Simulation summary

VZnCd2Pb3 (space group C2/m) / PBEsol+DMFT (remark: not the ground state) / calculated band-gap energy 0.00 eV